1. a shorted capacitor of wurtzite Al0.67Sc0.33N (0001) between Ti-ended TiN(111) electrodes, 8 cation planes thick, ordered alloy with zigzag chains of the rarer cation, rock-salt TiN strained to fit the film, abrupt single-domain model, with Ta in place of the metal of the electrode's first plane at its top interface, polarized toward the top interface: PBEsol on r2SCAN+rVV10 geometries (remark: not checked against measurements; the electrode is strained by up to 5.6%) shift of the top interface's electron barrier from the unmodified interface's -0.18 eV
2. wurtzite Al<sub>0.67</sub>Sc<sub>0.33</sub>N(0001) capacitor with short-circuited Mo(110) electrodes, 8 cation planes thick, ordered alloy with zigzag chains of the rarer cation, bcc Mo strained to fit the film, abrupt single-domain model, with Al in place of the metal of the electrode's first plane at its top interface, polarized away from the top interface: r2SCAN+rVV10 (remark: not checked against measurements; an electrode reconstructed) shift of the top interface's electron barrier from the unmodified interface's -0.32 eV
3. polar Pca2_1 Hf<sub>0.5</sub>Zr<sub>0.5</sub>O<sub>2</sub>(111) slab between the (0001) faces of two ruthenium electrodes shorted together, 6 cation planes thick, ordered alloy, hcp Ru strained to fit the film, abrupt single-domain model, polarization counted from cubic fluorite, with Al in place of the metal of the electrode's first plane at its top interface, polarized toward the top interface: TASK on r2SCAN+rVV10 geometries (remark: not checked against measurements) shift of the top interface's electron barrier from the unmodified interface's -0.66 eV
4. wurtzite Al<sub>0.67</sub>Sc<sub>0.33</sub>N(0001) capacitor with short-circuited Pt(111) electrodes, 8 cation planes thick, ordered alloy with zigzag chains of the rarer cation, fcc Pt strained to fit the film, abrupt single-domain model, with W in place of the metal of the electrode's first plane at its top interface, polarized away from the top interface: TASK on r2SCAN+rVV10 geometries (remark: not checked against measurements) shift of the top interface's electron barrier from the unmodified interface's -1.37 eV